{"formula": "a-InGaZnO₄ cooled at a rate of 270 × 10¹² K/s", "case": "O atom (bonded to 2 In and 1 Ga; 3.10 Å from the defect) at an O vacancy (charge 0; the missing O was bonded to 1 In, 1 Ga and 2 Zn; nearest metals Zn at 1.7 Å, Zn at 1.7 Å, Ga at 1.7 Å, In at 2.4 Å and In at 3.4 Å)", "xc": "DFT (r2SCAN)", "remark": "not checked against measurements; a learned potential made the glass; includes a lasting rearrangement of the glass; with the core hole its sign may differ", "O 1s binding energy shift without final-state effects, relative to the O average in the defect-free film [eV]": -0.22, "ΔEB(O 1s, initial state) with respect to the same site in the defect-free cell [eV]": -0.19}